First-principles data

According to DFT-HSE06, the Ag5HfMg4(1 0 1) surface (#123) (6.3 Å thick) has a calculated band gap of 0.00 eV. According to DFT-HSE06, Cu8Si (#139) (remark: doubtful: it includes the strain energy of another functional's geometry) has a formation energy of -0.02 eV/atom. At the r2SCAN+rVV10 level, Ru substituting for In in CdIn2O4 (I41/amd) (1 in 8) (remark: doubtful: the moment doesn't fit the electron count, so bands are partly filled on this k-mesh) shows a net spin moment of the cell of 1.111 μB and a largest spin moment on one atom of 0.825 μB. According to DFT-PBEsol, a (100) film of Co3PtNi2 (about 11 Å thick (on the ordered crystal's own axes), with Cu for the outermost Ni) has a mean distance to the nearest neighbour of 2.424 Å, a height between the outermost atoms of 10.02 Å and a distance from a replaced site to the nearest atom of the rest of the film of 2.424 Å.